## gaseous Nb(NtBu)Br3⁺, doublet, cation of: tribromo(tert-butylimido)niobium
ωB97X-D3(BJ) results
∠(Br–Nb–N)_max: 107 deg